Simulation summary

Compound, Case, Theory, Remark, Result
reaction of Ga(C2H5)3 with CH3OH to form Ga(C2H5)2(CH3O) and C2H6 in the gas phase, -, r²SCAN-D4//ωB97X-D3(BJ), the same calculation in ωB97M-V missed its lab check on activation energies, enthalpy barrier at 298 K with respect to the free reactants on the singlet potential energy surface 11.0 kJ/mol
amorphous SiO2 with 4.1 OH per nm², "(2,4-dimethylpentadienyl)(ethylcyclopentadienyl)ruthenium adsorbed on a full inhibitor layer of trimethoxy(propyl)silane (bound by Si(nPr)(OMe)3 + H* → SiC5H13O2* + CH4O; 2.8 per nm²), 1.45 nm² cell", transition-state theory on ωB97M-V//r²SCAN+rVV10, not checked against measurements; one patch of a glass that a learned potential made; the slab has a lower form; with estimated vibrations, base-10 logarithm of the rate constant for desorption of the intact molecule in s⁻¹ at 150 °C 11.3; base-10 logarithm of the rate constant for desorption of the intact molecule in s⁻¹ at 250 °C 12.8
isolated slab with 5 metal-atom layers built from bulk ferroelectric Pca21 Hf0.5Zr0.5O2 in the (111) orientation, "polarization along c, alternating Hf and Zr planes, 4 O replaced by NH per 45 Å² cell on each surface", r²SCAN+rVV10, not checked against measurements, ⟨M–O⟩ bond length of 2-coordinated O at the negative polar (P⁻) termination 2.01 angstrom; average partial charge (Bader) of O with cation coordination number 2 at the negative polar surface -1.28 e; ⟨M–O⟩ bond length of 3-coordinated O at the negative polar (P⁻) termination 2.13 angstrom; average partial charge (Bader) of O with cation coordination number 3 at the negative polar surface -1.34 e; ⟨M–O⟩ bond length of 4-coordinated O at the negative polar (P⁻) termination 2.17 angstrom; average partial charge (Bader) of O with cation coordination number 4 at the negative polar surface -1.35 e
bare molybdenum(110), "1,3-dimethylimidazol-2-ylidene adsorbed, in-plane cell area 1.12 nm², pressure of the gas 10 Pa", transition-state theory on optB88-vdW//r²SCAN+rVV10, not checked against measurements, "log10 of the equilibrium site occupancy (fraction of sites) by the intact molecule at 250 °C, neglecting reactions 0.0"
adlayer of dmap on Ni/Si-terminated NiSi(111), "1.16 nm² cell, dmap: 1-dimethylamino-2-propoxide", rev-vdW-DF2, -, work function for an areal density of 3.5 adsorbates per nm² 3.23 eV; average net Bader charge on each adsorbate at 3.5 nm^-2 -0.83 e; work function for an areal density of 4.3 adsorbates per nm² 3.01 eV; average net Bader charge on each adsorbate at 4.3 nm^-2 -0.82 e
amorphous hydrogenated silicon nitride (SiN:H) with 20 atomic percent hydrogen (simulation cell Si44N62H26), "reaction Si-N + CH3OH → Si-OCH3 + H-N of one molecule with one Si-N bond, attack at Si bearing 1 H and 3 N, one 1.74 Å bond chosen as representative, leaving N attached to 3 Si with its other bonds 111° and 126° from it", rev-vdW-DF2 on r²SCAN+rVV10 geometries, the same calculation in r2SCAN+rVV10 missed its lab check on reaction energies; the glass is a bond-switching model; the attacked bond doesn't fully break, reaction energy relative to the gas-phase molecule and the pristine glass (negative = exothermic) 2.25 eV
Cl atom loss from gaseous SnCl4 to form SnCl3, -, PBE0-D3(BJ)//ωB97X-D3(BJ), not checked against measurements, BDE(0 K) 3.48 eV
amorphous InGaZnO4 (cooled at 3 K/ps), "Ga atom (bonded to 4 O; 3.72 Å from the defect) at an O vacancy (charge +2; the missing O was bonded to 2 Ga and 2 Zn; nearest metals Ga at 2.1 Å, Zn at 2.2 Å, Zn at 2.3 Å, Ga at 2.3 Å and In at 3.4 Å)", HSE06 on r²SCAN geometries, such values missed their lab check; a learned potential made the glass, C_Q(⁷¹Ga) 18.1 MHz